Computed values

Compound & Space group & Functional & Result \\
\hline
Ag2 P1 Rb1 S4 & I-42m & r²SCAN & density of states effective mass for electrons 0.26 m_0; N$_{C}$ (300 K) 3.4e+18 cm⁻³; energy of the next conduction band above the lowest one 2.00 eV; effective mass of holes 0.66 m_0; hole density-of-states effective mass 0.64 m_0; VB effective density of states at 300 K 1.3e+19 cm⁻³ \\
F2 Rb5 S4 Ta1 & Amm2 & r²SCAN+rVV10 & density of states effective mass for electrons 2.6 m_0; N$_{C}$ (300 K) 1e+20 cm⁻³; energy of the next conduction band above the lowest one 0.01 eV; effective mass of holes 6.9 m_0; hole density-of-states effective mass 8.4 m_0; VB effective density of states at 300 K 6.2e+20 cm⁻³ \\
P2 Se6 Tl1 Y1 & P2$_{1}$ & r²SCAN+rVV10 & density of states effective mass for electrons 1.5 m_0; N$_{C}$ (300 K) 4.7e+19 cm⁻³; energy of the next conduction band above the lowest one 0.33 eV; effective mass of holes 1.1 m_0; hole density-of-states effective mass 1.2 m_0; VB effective density of states at 300 K 3.5e+19 cm⁻³ \\
Ca2 S6 Sc1 U1 & P2$_{1}$/c & r²SCAN & density of states effective mass for electrons 4.0 m_0; N$_{C}$ (300 K) 2e+20 cm⁻³; ΔE to next CB (same spin) 0.00 eV; hole density-of-states effective mass 28 m_0; VB effective density of states at 300 K 3.7e+21 cm⁻³; ΔE to next VB (same spin) 0.00 eV \\
Co1 F6 Fr1 Mg1 & Imma & r²SCAN+U & density of states effective mass for electrons 31 m_0; N$_{C}$ (300 K) 4.2e+21 cm⁻³; ΔE to next CB (same spin) 0.12 eV; effective mass of holes 14 m_0; hole density-of-states effective mass 16 m_0; VB effective density of states at 300 K 1.6e+21 cm⁻³ \\
Bi1 Co4 O8 & C2/m & r²SCAN+U & density of states effective mass for electrons 5.9 m_0; N$_{C}$ (300 K) 3.6e+20 cm⁻³; ΔE to next CB (same spin) 0.71 eV; ΔE from CBM to opposite-spin CBM 0.08 eV; effective mass of holes 0.98 m_0; hole density-of-states effective mass 0.93 m_0 \\
Ag6 Ge2 O7 & P2$_{1}$ & r²SCAN & density of states effective mass for electrons 0.49 m_0; N$_{C}$ (300 K) 8.5e+18 cm⁻³; energy of the next conduction band above the lowest one 0.51 eV; effective mass of holes 7.8 m_0; hole density-of-states effective mass 6.4 m_0; VB effective density of states at 300 K 4.1e+20 cm⁻³ \\
ThNH & F-43m & r²SCAN & density of states effective mass for electrons 2.3 m_0; N$_{C}$ (300 K) 8.9e+19 cm⁻³; energy of the next conduction band above the lowest one 1.62 eV; effective mass of holes 0.74 m_0; hole density-of-states effective mass 3.4 m_0; VB effective density of states at 300 K 1.6e+20 cm⁻³ \\